Calculated properties

HfTaC2 in R-3m, rhombohedral
functional: DFT-r2SCAN
ε_misfit on AlN(0001) (best match with symmetry retained): 3.2 %
MCIA on AlN(0001) (mismatch ≤ 2%): 109 Å²
misfit strain ε on the AlN(0001) substrate (optimal simple match with symmetry preserved): 3.2 %
misfit strain for the best simple lattice match to AlN(0001): 3.2 %

cubic ThN(100) covered by hexagonal TaB2(0001)
functional: r2SCAN+rVV10
separation work: 3.46 J/m²
d_min (film–substrate): 2.74 Å
V_CPD: 4.02 eV

hexagonal InGaO3(10-12) covered by cubic ScPt(110)
functional: r2SCAN+rVV10
d_min (film–substrate): 1.94 Å
potential step due to the interface dipole: -1.74 eV

orthorhombic PdSi(011) on top of tetragonal Ba2SnO4(001)
functional: r2SCAN+rVV10 with HSE06 band edges
remark: this method failed a lab check: a barrier's change between two metals on one substrate
n-type barrier height: 0.858 eV
p-type barrier height: 3.56 eV

rhombohedral Al4C3(0001) covered by cubic LiF(100)
functional: r2SCAN+rVV10
separation work: 0.569 J/m²
d_min (film–substrate): 2.06 Å
potential step due to the interface dipole: -1.20 eV

Mg2ZnSeS2 in Cmc21, orthorhombic, (110) face
functional: DFT-r2SCAN
ionization energy: 6.7 eV

tetragonal InPS4(100) with a cubic SrF2(111) overlayer
functional: r2SCAN+rVV10 with HSE06 band edges
valence band offset Ev(SrF2) − Ev(InPS4): -2.06 eV
conduction band offset Ec(SrF2) − Ec(InPS4): 3.54 eV

RhNiTe4 in bilayer form
functional: r2SCAN+rVV10
remark: this method failed a lab check: work of separation
interfacial work of separation: 0.734 J/m²